With r2SCAN on HSE06 geometries, we obtain for vanadium incorporated on the Si sublattice next to the F interstitial in 4H-carborundum (4H polytype, charge +1, spin 1/2, on the quasi-cubic site of Si, about C1 symmetry) a net unpaired spin on all carbon atoms combined of 0.02 electrons, a net unpaired spin on all fluorine atoms combined of 0.02 electrons, a net unpaired spin on all silicon atoms combined of 0.06 electrons and a net unpaired spin on all vanadium atoms combined of 0.90 electrons.